Simulation summary

compound & case & theory & remark & result \\
\hline
a-In–Ga–Zn–O with cation ratio In:Ga:Zn = 2:1:3 & Zn atom (with a share of the trapped electrons; neighbours O at 1.97, 2.00 and 2.01 Å; nearest metal In at 2.65 Å; 2.88 Å from the defect) at an O vacancy holding one H (charge -1; as H on metal; the missing O was bonded to 1 Ga and 3 Zn; nearest metals Ga at 1.8 Å, Zn at 1.9 Å, Zn at 2.5 Å, Zn at 2.9 Å and Zn at 3.3 Å) & LAK on r2SCAN geometries & such values missed their lab check; a learned potential made the glass; it may ionize in a larger cell; metals trap two of the electrons, and in HSE06 such forms are almost never as stable as charge +1 & electric quadrupole interaction constant C_Q(⁶⁷Zn) 31.8 MHz; quadrupole asymmetry parameter η 0.16 \\
amorphous indium zinc oxide with an atomic In:Zn ratio of 1:5 & Zn atom (bonded to 4 O; 3.57 Å from the defect) at an O vacancy (charge 0; the missing O was bonded to 4 Zn; nearest metals Zn at 1.7 Å, Zn at 1.8 Å, Zn at 1.9 Å, Zn at 2.1 Å and Zn at 3.2 Å) & HSE06 on r2SCAN geometries & such values missed their lab check; a learned potential made the glass; it may ionize in a larger cell & electric quadrupole interaction constant C_Q(⁶⁷Zn) -21.1 MHz \\
amorphous gallium zinc oxide with an atomic Ga:Zn ratio of 1:5 & Zn atom (bonded to 4 O; 3.80 Å from the defect) at interstitial H (charge +1; as a hydroxyl; nearest metals Zn at 2.4 Å, Zn at 2.6 Å, Zn at 3.1 Å, Ga at 3.1 Å and Zn at 3.1 Å) & DFT-r2SCAN & such values missed their lab check; a learned potential made the glass & electric quadrupole interaction constant C_Q(⁶⁷Zn) 16.3 MHz; quadrupole asymmetry parameter η 0.49 \\
amorphous gallium zinc oxide with an atomic Ga:Zn ratio of 2:1 & Zn atom (bonded to 4 O at 1.91 to 2.01 Å), quenched sample no. 6, free of defects & HSE06 on r2SCAN geometries & such values missed their lab check; a learned potential made the glass & electric quadrupole interaction constant C_Q(⁶⁷Zn) -13.4 MHz \\
amorphous gallium zinc oxide with an atomic Ga:Zn ratio of 1:1 & Zn atom (bonded to 4 O; 3.92 Å from the defect) at an O vacancy holding two H (charge 0; as two H on metals; the missing O was bonded to 2 Ga and 1 Zn; nearest metals Ga at 1.7 Å, Ga at 2.9 Å, Ga at 3.1 Å, Zn at 3.6 Å and Ga at 3.7 Å) & LAK on r2SCAN geometries & such values missed their lab check; a learned potential made the glass; includes a lasting rearrangement of the glass & electric quadrupole interaction constant C_Q(⁶⁷Zn) 12.5 MHz \\
amorphous indium zinc oxide with an atomic In:Zn ratio of 1:3 & Zn atom (neighbours O at 1.85, 1.90 and 1.94 Å; nearest metal Zn at 2.73 Å; 2.59 Å from the defect) at an O vacancy (charge +2; the missing O was bonded to 1 In and 3 Zn; nearest metals Zn at 2.3 Å, In at 2.3 Å, Zn at 2.6 Å, Zn at 2.7 Å and Zn at 2.7 Å) & LAK on r2SCAN geometries & such values missed their lab check; a learned potential made the glass & electric quadrupole interaction constant C_Q(⁶⁷Zn) 51.9 MHz; quadrupole asymmetry parameter η 0.49 \\
amorphous indium zinc oxide with an atomic In:Zn ratio of 1:2 & Zn atom (with a share of the trapped electrons; neighbours O at 1.99, 2.00 and 2.02 Å; nearest metal Zn at 2.48 Å; 1.78 Å from the defect) at an O vacancy (charge 0; the missing O was bonded to 4 Zn; nearest metals Zn at 1.6 Å, Zn at 1.7 Å, Zn at 1.8 Å, Zn at 2.4 Å and Zn at 3.4 Å) & HSE06 on r2SCAN geometries & such values missed their lab check; a learned potential made the glass; the sign means little, as η is near 1 & electric quadrupole interaction constant C_Q(⁶⁷Zn) -5.8 MHz; quadrupole asymmetry parameter η 0.93 \\
amorphous gallium zinc oxide with an atomic Ga:Zn ratio of 1:2 & Zn atom (bonded to 4 O at 2.00 to 2.05 Å), quenched sample no. 7, free of defects & DFT-r2SCAN & such values missed their lab check; a learned potential made the glass & electric quadrupole interaction constant C_Q(⁶⁷Zn) -18.5 MHz; quadrupole asymmetry parameter η 0.14 \\